r²SCAN-D4/SMD//B3LYP-D4 predicts that aqueous-phase scission of the scandium–nitrogen bond in ScCl2(H2O)-NHSc(OH)2(H2O) (a molecular model for ScN) by HF (3 additional explicit water molecules, 1 M etchant, pathway in which the metal first binds the incoming group) (remark: this method missed its lab check; the change with temperature is unreliable; the metal has fewer neighbors than in many solids, so may react far more easily than its film; the metal may hold too few waters; ωB97M-V's barriers on metals are below measured ones; forms with a further bridge, which can be much lower, were left out) has a log10 of the Eyring rate per bond in s⁻¹ (80 °C, 1 mol/L of etchant) of 4.4.